Ta2Fe3Si (P63/mmc) by r2SCAN meta-GGA -> largest atomic moment 2.13 μB, magnetisation 0.00 T, size of the spin polarisation at Fermi level 0.0 %, lead of parallel spins over the best other order -16.6 meV per magnetic atom
Ba4NiCoN4 (P4/mmm) by DFT (PBE) -> largest atomic moment 0.93 μB, magnetisation 0.00 T, size of the spin polarisation at Fermi level 0.0 %, lead of parallel spins over the best other order -7 meV per magnetic atom
MnV2O6 (P21/c) by r2SCAN+U -> largest atomic moment 3.91 μB, magnetisation 0.62 T, lead of parallel spins over the best other order 24 meV per magnetic atom
ZrWFe (Cmcm) by DFT (PBE) -> largest atomic moment 1.32 μB, magnetisation 0.00 T, size of the spin polarisation at Fermi level 0.0 %, lead of parallel spins over the best other order -3 meV per magnetic atom